When an O atom (bonded to 2 In and 1 Ga; 2.47 Å from the defect) at an O vacancy (charge +2; the missing O was bonded to 3 In and 1 Ga; nearest metals In at 2.0 Å, In at 2.2 Å, Ga at 2.8 Å, In at 2.8 Å and In at 3.5 Å) in amorphous InGaZnO4 cooled from the melt at 270 K/ps is calculated with HSE06 on r2SCAN geometries (remark: such values missed their lab check; a learned potential made the glass; the structure isn't a minimum in HSE06; includes a lasting rearrangement of the glass), the electric quadrupole coupling constant C_Q of the O-17 nucleus is 5.79 MHz.